Computed values

Pt3V [Pm-3m], W on the Pt site (W_Pt), substituted fraction x = 1/24 / r2SCAN / energy of substitution 0.8 eV
Ga7AuLa2 [P-4m2], Ag on the Au site (AgAu), substituted fraction x = 1/4 / AM05 (remark: doubtful: it includes the strain energy of another functional's geometry) / energy of substitution 0.6 eV
W2Fe3Al2 [R3m], Ru substituting for Fe (site 3 of 3), 1 in 12 / PBEsol / energy of substitution 0.1 eV
ordered In0.75Al0.25As [R-3m], Sb on the In site (SbIn) (site 2 of 2), substituted fraction x = 1/12 / r2SCAN / energy of substitution 0.4 eV
WBa2O5 [Pnma], Pb on the W site (PbW), substituted fraction x = 1/4 / PBEsol / energy of substitution 8.7 eV
ordered ZnSe0.5Te0.5 [P3m1], Bi on the Te site (BiTe) (site 4 of 4), substituted fraction x = 1/12 / SevenNet-0 (machine-learned potential) / energy of substitution 1.2 eV
Hg3Zn5S6Se2 [P3m1], Au substituting for Hg (site 3 of 3), 1 in 9 / PBEsol / energy of substitution 0.6 eV
Sn2Rh3Ca [P6mm], Ta on the Ca site (TaCa), substituted fraction x = 1/6 / PET-OMat-S (machine-learned potential) / energy of substitution 1.8 eV
Mo2Cr3Fe [R-3m], W substituting for Mo, 1 in 8 / MACE-MPA-0 (machine-learned potential) / energy of substitution -0.2 eV
TiHf4NbC6 [P3m1], P substituting for C (site 1 of 6), 1 in 24 / PBEsol (remark: doubtful) / energy of substitution 0.8 eV
Pb6S4SeTe [Cm], P on the S site (PS) (site 4 of 4), substituted fraction x = 1/12 / LDA (remark: doubtful: it includes the strain energy of another functional's geometry) / energy of substitution 2.2 eV
Ca3Al3Si2NbO14 [P321], Hg on the Al site (HgAl), substituted fraction x = 1/6 / PET-OMat-S (machine-learned potential) / energy of substitution 8.3 eV
Ca2Ir2GaSi [P4mm], Y substituting for Ca (8-fold site), 1 in 8 / r2SCAN / energy of substitution -0.3 eV
Al5Mo [R-3c], Ga on the Al site (GaAl) (next to 9 Al and 3 Mo), substituted fraction x = 1/40 / PET-OMat-S (machine-learned potential) / energy of substitution 0.3 eV
Al3Ru2 [I4/mmm], Co on the Ru site (CoRu), substituted fraction x = 1/10 / HSE06 / energy of substitution 1.2 eV
Ti2CaO4 [Cmcm], Ga on the Ti site (GaTi), substituted fraction x = 1/12 / PBEsol / energy of substitution 3.3 eV